Computed values

Task: estimate the r²SCAN result for a (10-1)-oriented double perovskite SmSr2SbO6 surface (O-terminated, with O and O beneath) (remark: 4f levels left out).
Answer: energy of occupied surface states above the valence band maximum 0.46 eV, surface LUMO depth below the bulk conduction band minimum 1.21 eV and azimuthally averaged tensile surface stress 1.5 N/m

Q: What does r2SCAN with HSE06 band edges give for a native Hf interstitial in Hf2BaO5 (C2/m) (remark: further charges may be stable)?
A: The ε(+4/+3) − Ev is 4.05 eV, the Ec − ε(+4/+3) is 1.06 eV, the ε(+3/+2) − Ev is 4.16 eV and the Ec − ε(+3/+2) is 0.95 eV.

Q: What does r2SCAN+rVV10 with HSE06 band edges give for a missing Ag atom in GaMg2AgTe4 (I-42m) (in the growth environment that most promotes this defect) (remark: further charges may be stable)?
A: The charge-state 0 formation energy (EF at the VB maximum) is 1.05 eV and the charge-state -1 formation energy (EF at the VB maximum) is 1.28 eV.

Q: What does r2SCAN+rVV10 give for a (110)-oriented AgBa8N2 surface (C2/m) (Ba-terminated, with Ba and N beneath)?
A: The outward shift δz of outer Ba atoms with respect to mid-slab is -0.19 angstrom.

Q: What does r²SCAN give for a (111)-oriented Ga2Sc6O surface (Fm-3m) (terminated by half a layer of O, with Sc3Ga beneath)?
A: The outward shift δz of outer O atoms with respect to mid-slab is -0.30 angstrom.

Q: What does r²SCAN give for an isolated As solute atom in PtSrGe (P213) (remark: it replaces Ge)?
A: The dissolution energy at saturation is 0.10 eV and the ΔV on adding the solute is -1.4 Å³ per solute atom.

Task: estimate the HSE result for a (001)-oriented InPt2Hf2Sb surface (I-42d) (terminated by half a layer of Pt, with Hf2InSb beneath, from the bulk band edges).
Answer: valence band maximum below the vacuum level 4.74 eV

Q: What does r²SCAN give for a (10-10)-oriented InPt2Y surface (P63/mmc) (terminated by half a layer of In, with YPt2 beneath)?
A: The surface formation energy is 1.38 J/m^2.